With r²SCAN+rVV10, we obtain for CsYCdBr6 (space group P312) a bulk/shear modulus ratio of 3.01, a longitudinal speed of sound of 2.32 km/s, a transverse sound velocity of 1.11 km/s, an average elastic wave velocity vm of 1.25 km/s, a θD of 109 K and a minimum lattice thermal conductivity κ_min of 0.22 W/(m K). With DFT-r2SCAN, we obtain for Sc5Ga2Sn2 (space group Cmce) a closest Ga–Ga contact distance of 2.59 Å, a nearest-neighbour bond length d(Sc–Ga) of 2.84 Å and a nearest-neighbour bond length d(Sc–Sn) of 2.93 Å. Calculations on Ba3ZnRu2O9 (space group P63/mmc) with DFT-r2SCAN yield an electron density-of-states effective mass of 7.4 m₀, an effective density of states in the conduction band at 300 K of 5.1e+20 cm⁻³, an energy distance to the next-lowest conduction band with the same spin orientation of 0.00 eV, an effective mass of a hole (m*h) of 5.9 m₀, a hole DOS mass mdh of 9.3 m₀ and a NV (300 K) of 7.1e+20 cm⁻³. With r²SCAN+rVV10, we obtain for Ga7Te10 (space group R32) a G-modulus of 17.5 GPa, a Young modulus of 42.7 GPa, a lateral contraction ratio ν of 0.22, a ρ of 5.48 g cm⁻³, a hydrostatic bulk modulus of 25.0 GPa and a universal anisotropy index (5G_V/GR + KV/KR − 6) of 0.18.